crystal	space group	theory	DOS at the Fermi level [per eV per atom]
Al4AuLaGe2	R-3m, #166	r2SCAN	0.20
RuZn8	I4/mmm	r2SCAN	0.31
CoFe5	C2/m, #12	r2SCAN	0.50
Ni2Sc5Y	Cmcm, #63	r2SCAN	0.95
WMnO4	I-4m2, #119	r2SCAN+U	0.039
CuRh4Nb5	P4/mmm, #123	r2SCAN	0.85
Sn2Al2KRb	P4mm, #99	r2SCAN	0.18
Y6Si5	Ibam	r2SCAN	0.49
Pt4RhCo3	Pmma, #51	r2SCAN	0.80
Mg2Ag2Al	C2/c	r2SCAN	0.26
SnNi10P3	P-3m1, #164	r2SCAN	0.32
Zn4Au4Pd3	Immm, #71	r2SCAN	0.27